DFT results

When Sb₂TeBr (No. 166) is calculated with HSEsol, the volume is 33.0 A^3/atom.
We ran DFT (r2SCAN) on Na₂CdSnS₄ (No. 82) and found that its volume is 26.7 A^3/atom.
When SrCoRuO5 (C2/c) is calculated with r2SCAN+U, the volume is 12.9 A^3/atom.
We ran hybrid DFT (HSE06) on Sm₂Ti₂O₇ (No. 227) and found that its volume is 12.1 A^3/atom.
When In₅As₃S₃ (No. 8) is calculated with r2SCAN+rVV10, the volume is 27.5 A^3/atom.
When RbTlSiS3 (C2/m) is calculated with r2SCAN+rVV10, the volume is 27.7 A^3/atom.
When SnTe₅ (No. 10) is calculated with hybrid DFT (HSE06), the volume is 32.4 A^3/atom.
We ran DFT (r2SCAN) on LuMoC2 (Pnma) and found that its volume is 12.3 A^3/atom.